DFT (PBEsol) gives Cd1 Si1 Sr1 [I-4m2] (fixed SrAgSi cell) a resistivity at 300 K of 58.2 μΩ cm.
HSEsol gives Mg2Mn2S3Te [Pm] a calculated band gap of 1.77 eV.
DFT-LDA predicts that boron triiodide [P6_3/m] (pressure: 8 GPa) has a lowest optical phonon at the zone centre (negative if imaginary) of 56.80 cm⁻¹.
vdW-DF3-opt1 gives KCdP [P63/mmc] (remark: doubtful: the gap is so narrow that the bands may be inverted) a hole mass (harmonic mean over directions) of 0.068 m_e.